Simulation summary

Compound & Space group & Case & Method & Remark & ²⁹Si Fermi contact term [MHz] & ²⁹Si anisotropic hyperfine parameter b (with A∥ = a + 2b) [MHz] \\
\hline
3C-SiC & F-43m & vacancy of C next to interstitial H, 3C polytype, charge 0, spin 1/2, about C2v symmetry, nucleus: Si with 4 C at 1.89 Å, 3.01 Å from the atom with the most spin, mean of 2 alike & PBEsol on HSE06 geometries & another electronic state than HSE06's; the isotropic part lacks core polarization & -0.59 & -0.61 \\
silicon & - & divacancy (VSi–VSi), charge -1, spin 1/2, about Cs symmetry, nucleus: Si with 4 Si at 2.35 to 2.37 Å, 8.86 Å from the atom with the most spin, mean of 2 alike & hybrid DFT (HSE06) & the ground state is unsure; may not be the lowest state of this charge; may be spin-contaminated; not the lowest state that a search found; the isotropic part lacks core polarization & 26.0 & 3.93 \\
β-silicon nitride & - & yttrium on the silicon site (YSi), charge -2, spin 1/2, about Cs symmetry, nucleus: Si with 4 N at 1.65 to 1.81 Å, 2.9 Å from the atom with the most spin, mean of 2 alike & PBEsol on HSE06 geometries & this charge is never the stable one; the isotropic part lacks core polarization & -12.0 & -11.4 \\
alpha-quartz silica & P3$_{2}$21, trigonal & hydrogen–nitrogen defect pair (H$_\text{i}$–N$_\text{O}$), charge +1, spin 1/2, about C1 symmetry, nucleus: Si with 3 O at 1.58 to 1.59 Å and 1 N at 1.80 Å, 1.8 Å from the atom with the most spin, mean of 2 alike & DD-PBE0 on HSE06 geometries & the isotropic part lacks core polarization & 32.6 & 0.46 \\